The (010) surface plane of orthorhombic V₂FePt₃ (space group Cmmm) (film thickness 11.3 Å) was studied in PBEsol (remark: not the ground state; doubtful), where its surface energy equals 2.68 J/m2.
Within PBEsol, the (11-20) surface of CdZn4Se2Te3 (space group R3m) (8.4 Å film) is found to have a surface energy of 0.25 J/m2.
Within SevenNet-0 (machine-learned potential), the (001) surface of NaHF2 (space group Pnnm) (5.2 Å film) is found to have a surface energy of 0.32 J/m2.
Within PBEsol, the (100) surface of YFeCrSi2 (space group I-4m2) (5.8 Å film) is found to have a surface energy of 2.25 J/m2.
The (010) surface plane of orthorhombic CuHgSI (space group Pna2₁) (film thickness 4.2 Å) was studied in GAM (remark: doubtful: it includes the strain energy of another functional's geometry), where its surface energy equals 0.08 J/m2.
The (100) surface of Ca2Au2Zn (space group P4/mbm) (7.3 Å film) was studied in PBEsol, where its surface energy equals 0.83 J/m2.
Within LDA, the (100) surface plane of orthorhombic GaAlN₂ (space group Pca2₁) (film thickness 8.2 Å) (remark: doubtful: it includes the strain energy of another functional's geometry) is found to have a surface energy of 2.13 J/m2.
The (100) surface of Rh3Pd (space group I4/mmm) (5.7 Å film) was studied in r2SCAN+rVV10 (remark: doubtful: it includes the strain energy of another functional's geometry), where its surface energy equals 2.65 J/m2.
Within PBEsol, the (11-20) surface plane of rhombohedral Al₅As₃Sb₂ (space group R3m) (film thickness 4.1 Å) is found to have a surface energy of 0.57 J/m2.
Within r²SCAN, the (100) surface plane of orthorhombic Rh₂InP (space group Pmmn) (film thickness 5.3 Å) is found to have a surface energy of 1.47 J/m2.
Within r2SCAN+SOC, the (11-20) surface of Zr3TiAs4 (space group P3m1) (3.7 Å film) (remark: doubtful: it includes the strain energy of another functional's geometry) is found to have a surface energy of 1.09 J/m2.
Within vdW-DF, the (11-20) surface of Co4NiCu (space group P3m1) (3.7 Å film) (remark: doubtful: it includes the strain energy of another functional's geometry) is found to have a surface energy of 2.40 J/m2.
Within HSE12, the (010) surface of Mg3Ag2Ga9 (space group C2/m) (9.6 Å film) (remark: doubtful: it includes the strain energy of another functional's geometry) is found to have a surface energy of 0.95 J/m2.
The (100) surface plane of monoclinic Au₂CuSn₃ (space group C2/m) (film thickness 13.0 Å) was studied in r2SCAN+SOC (remark: doubtful: it includes the strain energy of another functional's geometry), where its surface energy equals 0.87 J/m2.
The (010) surface of PbCdSn2Te4 (space group C2/m) (11.1 Å film) was studied in HISS (remark: doubtful: it includes the strain energy of another functional's geometry), where its surface energy equals 0.24 J/m2.
The (100) surface plane of tetragonal WRuNi₂ (space group I4/mmm) (film thickness 3.6 Å) was studied in WC (remark: doubtful: it includes the strain energy of another functional's geometry), where its surface energy equals 3.07 J/m2.
Within HSE06, the (010) surface plane of monoclinic TiSi₃C₄ (space group Cm) (film thickness 6.3 Å) is found to have a surface energy of 2.27 J/m2.
Within WC, the (100) surface plane of monoclinic TaV₅C₄ (space group C2/m) (film thickness 6.1 Å) (remark: doubtful: it includes the strain energy of another functional's geometry) is found to have a surface energy of 2.69 J/m2.
The (110) surface plane of tetragonal V₄MoMn₅ (space group P4/mmm) (film thickness 8.1 Å) was studied in r²SCAN, where its surface energy equals 3.32 J/m2.
Within PBEsol, the (110) surface plane of tetragonal Ag₃Al₅ (space group P4/mmm) (film thickness 10.1 Å) is found to have a surface energy of 1.07 J/m2.
Within r2SCAN+SOC, the (11-20) surface plane of rhombohedral AuIn₂Sn₂Sb (space group R-3m) (film thickness 10.7 Å) is found to have a surface energy of 0.30 J/m2.
Within HSE06, the (110) surface of V3Cr5 (space group P4/mmm) (6.1 Å film) (remark: doubtful: it includes the strain energy of another functional's geometry) is found to have a surface energy of 3.62 J/m2.
Within HISS, the (100) surface plane of tetragonal AgZn₂AlSe₄ (space group I-42m) (film thickness 11.5 Å) (remark: doubtful: it includes the strain energy of another functional's geometry) is found to have a surface energy of 0.64 J/m2.
The (100) surface plane of orthorhombic MgZn₄S₄Se (space group Imm2) (film thickness 7.7 Å) was studied in MACE-MPA-0 (machine-learned potential), where its surface energy equals 0.41 J/m2.
Within LDA (VWN), the (110) surface plane of orthorhombic Mg₂GeSiN₄ (space group Pmn2₁) (film thickness 8.4 Å) (remark: doubtful: it includes the strain energy of another functional's geometry) is found to have a surface energy of 1.77 J/m2.
Within WC, the (010) surface plane of monoclinic In₃PSb₂ (space group Cm) (film thickness 20.1 Å) (remark: doubtful: it includes the strain energy of another functional's geometry) is found to have a surface energy of 0.51 J/m2.
Within r²SCAN, the (11-20) surface of Sc2ZrN2 (space group R-3m) (6.4 Å film) is found to have a surface energy of 2.16 J/m2.
The (10-10) surface of La3ZnIn2 (space group P-3m1) (14.1 Å film) was studied in r2SCAN+D3(BJ)+SOC (remark: doubtful: it includes the strain energy of another functional's geometry), where its surface energy equals 1.05 J/m2.
The (010) surface plane of orthorhombic Cd₂HgTe₃ (space group Cmc2₁) (film thickness 11.9 Å) was studied in PBEsol, where its surface energy equals 0.20 J/m2.
The (0001) surface plane of rhombohedral Pd₃NiSb₈ (space group R-3) (film thickness 7.4 Å) was studied in r²SCAN, where its surface energy equals 0.94 J/m2.
The (110) surface plane of monoclinic Zr₈N₂O₃ (space group C2/m) (film thickness 16.4 Å) was studied in HSE06 (remark: doubtful: it includes the strain energy of another functional's geometry), where its surface energy equals 2.10 J/m2.
Within PBEsol, the (11-20) surface plane of rhombohedral NiAgCu₂ (space group R3m) (film thickness 7.9 Å) is found to have a surface energy of 1.61 J/m2.